Calculated properties

Compound	Symmetry	Functional	Result
SnS	P2_12_12_1, No. 19	r²SCAN+rVV10	average atomic basin volume of tin from Bader analysis 24.1 Å³; average atomic basin volume of sulfur from Bader analysis 26.6 Å³
Mg3Cu2Ga4	C2/m, No. 12	DFT-r2SCAN	ħω_p 6.13 eV; rms Fermi velocity ⟨v_F²⟩^(1/2) 9.21 ×10⁵ m/s; ρ_0 × λ 12.7 ×10⁻¹⁶ Ω m²; smallest intraband plasma frequency 5.28 eV; maximum Drude plasma frequency 6.73 eV; ρλ along the most favorable axis 10.7 ×10⁻¹⁶ Ω m²
NdYS3	Pnma, No. 62	DFT-r2SCAN	E_form -2.40 eV per atom
MgIn4GeSe8	R3m, No. 160	r²SCAN+rVV10	imaginary part of the interband dielectric function at 0.5 eV 0.22; imaginary part of the interband dielectric function at 0.75 eV 0.07; imaginary part of the interband dielectric function at 1 eV 0.01; imaginary part of the interband dielectric function at 1.25 eV 0.65; imaginary part of the interband dielectric function at 1.5 eV 1.8; imaginary part of the interband dielectric function at 2 eV 3.2
TiMnPt6	P4/mmm	DFT-r2SCAN	magnitude of the Mn quadrupole coupling constant 5.70 MHz; highest NQR transition frequency for Mn 1.71 MHz
Ti3Nb3Si2	R32, No. 155	DFT-r2SCAN	electric field gradient V_zz at Ti 1.40 ×10²¹ V/m²; Ti-site field-gradient asymmetry parameter 0.56; magnitude of the Ti quadrupole coupling constant 8.39 MHz; highest NQR transition frequency for Ti 1.74 MHz; electric field gradient V_zz at Nb 14.9 ×10²¹ V/m²; Nb-site field-gradient asymmetry parameter 0.08
LiY3Si2O8F2	C2/c, No. 15	DFT-r2SCAN	closest Si–O contact distance 1.62 Å; closest Li–O contact distance 2.12 Å; closest Y–F contact distance 2.21 Å
Cs2PaPuS4	P2/m	r²SCAN+rVV10	Bader partial charge averaged over Cs sites 0.76 e; Bader partial charge averaged over Pa sites 2.13 e; Bader partial charge averaged over Pu sites 1.65 e; Bader partial charge averaged over S sites -1.32 e